{"compound": "a free-standing (010) film of 6 cation layers cut from polar orthorhombic (Pca21) ZrO2", "system": "polar axis c, with 2 × (O replaced by 2 F) on each face per 27 Å² cell", "method": "r2SCAN+rVV10", "remark": "not checked against measurements; it may have no barrier to the lower form; only metastable", "separation of cation layers 1 and 2 (layer 1 at the face with the higher vacuum level) [Å]": 2.349, "separation of cation layers 2 and 3 (layer 1 at the face with the higher vacuum level) [Å]": 2.704, "separation of cation layers 3 and 4 (layer 1 at the face with the higher vacuum level) [Å]": 2.381, "separation of cation layers 4 and 5 (layer 1 at the face with the higher vacuum level) [Å]": 2.665, "separation of cation layers 5 and 6 (layer 1 at the face with the higher vacuum level) [Å]": 2.563}
{"compound": "free-standing (110) film of 10 cation layers cut from zinc blende (F-43m) GaN", "system": "clean slab, indexed to a 4.5 × 4.5 × 4.5 Å bulk cell", "method": "r2SCAN+rVV10", "remark": "not checked against measurements", "cation sublattice layer spacing L1–L2 (L1 at the surface, both faces averaged) [Å]": 1.341, "cation sublattice layer spacing L2–L3 (L1 at the surface, both faces averaged) [Å]": 1.654, "cation sublattice layer spacing L3–L4 (L1 at the surface, both faces averaged) [Å]": 1.571, "cation sublattice layer spacing L4–L5 (L1 at the surface, both faces averaged) [Å]": 1.597, "cation sublattice layer spacing L5–L6 (L1 at the surface, both faces averaged) [Å]": 1.587}
{"compound": "free-standing (100)-oriented anatase TiO₂ film (I41/amd, 8 cation layers thick)", "system": "bare surfaces", "method": "r2SCAN+rVV10", "remark": "not checked against measurements", "cation sublattice layer spacing L1–L2 (L1 at the surface, both faces averaged) [Å]": 1.613, "cation sublattice layer spacing L2–L3 (L1 at the surface, both faces averaged) [Å]": 2.115, "cation sublattice layer spacing L3–L4 (L1 at the surface, both faces averaged) [Å]": 1.727, "cation sublattice layer spacing L4–L5 (L1 at the surface, both faces averaged) [Å]": 2.038}
{"compound": "unsupported (111) nanosheet comprising 5 cationic layers of m-Hf₀.₅Zr₀.₅O₂ (P21/c)", "system": "Hf and Zr planes interleaved one by one, +3% applied biaxial strain, both faces bare", "method": "r2SCAN+rVV10", "remark": "not checked against measurements", "cation sublattice layer spacing L1–L2 (L1 at the surface, both faces averaged) [Å]": 2.747, "cation sublattice layer spacing L2–L3 (L1 at the surface, both faces averaged) [Å]": 2.760}
{"compound": "substrate-free HfO₂ film with a thickness of 4 cation layers, cut parallel to the (111) plane of the polar Pca21 crystal", "system": "polar axis: c, adsorbates: none", "method": "r2SCAN+rVV10", "remark": "not checked against measurements", "cation interlayer distance d_1,2, counted from the positive polar face [Å]": 2.945, "cation interlayer distance d_2,3, counted from the positive polar face [Å]": 2.955, "cation interlayer distance d_3,4, counted from the positive polar face [Å]": 2.942}
{"compound": "a free-standing (100) film of 10 cation layers cut from rutile (P42/mnm) GeO2", "system": "bare", "method": "r2SCAN+rVV10", "remark": "not checked against measurements", "cation sublattice layer spacing L1–L2 (L1 at the surface, both faces averaged) [Å]": 2.203, "cation sublattice layer spacing L2–L3 (L1 at the surface, both faces averaged) [Å]": 2.208, "cation sublattice layer spacing L3–L4 (L1 at the surface, both faces averaged) [Å]": 2.206, "cation sublattice layer spacing L4–L5 (L1 at the surface, both faces averaged) [Å]": 2.205, "cation sublattice layer spacing L5–L6 (L1 at the surface, both faces averaged) [Å]": 2.205}
{"compound": "freestanding rutile-type SnO₂ (P42/mnm) nanosheet with (100) faces and a thickness of 5 cation layers", "system": "bare surfaces", "method": "r2SCAN+rVV10", "remark": "not checked against measurements", "cation sublattice layer spacing L1–L2 (L1 at the surface, both faces averaged) [Å]": 2.401, "cation sublattice layer spacing L2–L3 (L1 at the surface, both faces averaged) [Å]": 2.376}
{"compound": "free-standing wz-ZnO(112̄0) (bulk space group P6_3mc, thickness of 3 cation layers)", "system": "bare surfaces", "method": "r2SCAN+rVV10", "remark": "not checked against measurements", "cation sublattice layer spacing L1–L2 (L1 at the surface, both faces averaged) [Å]": 1.431}